{"formula": "CoTeI", "sg": "Pmmn, #59", "xc": "r2SCAN+rVV10", "formation energy from the elements [eV atom⁻¹]": -0.28}
{"formula": "W₄B₃", "sg": "C2/m, #12", "case": "(010) face, 7.7 Å thick", "xc": "r2SCAN", "D(E) averaged from about 0.2 eV below to about 0.2 eV above EF [states/eV per atom]": 0.529}
{"formula": "Co20Al3B6", "sg": "Fm-3m", "xc": "SevenNet-0 (machine-learned potential)", "formation energy from the elements [eV atom⁻¹]": -0.32}
{"formula": "V₄SiSb₂", "sg": "I4/mcm, #140", "case": "(101) face, 6.3 Å thick", "xc": "WC", "vacuum work function [eV]": 4.29}
{"formula": "AgCNS", "sg": "Pnnm", "case": "Ge substituting for N, 1 in 8", "xc": "r2SCAN", "total spin moment per cell [Bohr magnetons]": 1, "highest spin moment of any atom [Bohr magnetons]": 0.172}
{"formula": "ordered PbSe₀.₅Te₀.₅", "sg": "R3m, #160", "case": "(112̄0) face, 8.7 Å thick", "xc": "SOGGA", "IP [eV]": 4.66}
{"formula": "Mg₃Y₃PtSi₂", "sg": "P6̄2m, #189", "case": "neutral silicon interstitial (Siᵢ), 27-atom simulation cell", "xc": "r2SCAN", "largest displacement of a host atom [Å]": 0.462}
{"formula": "Cu₂HgSnTe₄", "sg": "I4̄2m, #121", "case": "germanium-on-tellurium substitution (GeTe), 1 of 16 replaced", "xc": "N12", "calculated energy separation between the highest filled and lowest empty states [eV]": 0.000}
{"formula": "WMo₃Se₄Te₄", "sg": "Pmm2, #25", "case": "neutral selenium vacancy (VSe) (next to 3 Mo), 24 atoms per supercell, pure elements as reference", "xc": "rev-vdW-DF2", "remark": "doubtful: it includes the strain energy of another functional's geometry", "ΔEf [eV]": 2.99}
{"formula": "Ta₃V₃O₁₃", "sg": "Cm, #8", "case": "nitrogen-on-oxygen substitution (N_O) (site 12 of 13), 1 of 26 replaced", "xc": "HSE06", "energy of substitution [eV]": 3.30}
{"formula": "MgB2S4", "sg": "I4/m", "case": "neutral S vacancy, 56-atom cell", "xc": "LDA", "calculated largest gap near EF [eV]": 1.841, "calculated energy separation between the highest filled and lowest empty states [eV]": 1.841}
{"formula": "Ag2CuIn4", "sg": "C2/m", "case": "(100) surface, 11.9 Å film", "xc": "HSE03", "calculated bandgap energy [eV]": 0.00}
{"formula": "Mg₂Zn₃S₄Se", "sg": "Cm, #8", "case": "neutral magnesium vacancy (VMg) (next to 3 S and 1 Se), 30-atom simulation cell", "xc": "optB88-vdW", "remark": "doubtful: the moment doesn't fit the electron count, so bands are partly filled on this k-mesh", "total spin moment per cell [Bohr magnetons]": 1.487, "highest spin moment of any atom [Bohr magnetons]": 0.314}
{"formula": "Ga₄Al₂PAs₅", "sg": "P1, #1", "case": "neutral phosphorus-on-aluminum antisite (PAl) (site 1 of 2), 24 atoms per supercell, pure elements as reference", "xc": "r2SCAN", "remark": "doubtful", "ΔEf [eV]": 3.14}
{"formula": "RuInO₄", "sg": "P2/c, #13", "case": "(001) face, 5.2 Å thick", "xc": "PBEsol", "remark": "not the ground state", "net magnetization [μB/atom]": 0.17}
{"formula": "NbPd₂", "sg": "Immm, #71", "case": "(010) face, 11.7 Å thick", "xc": "TASK", "vacuum work function [eV]": 3.77}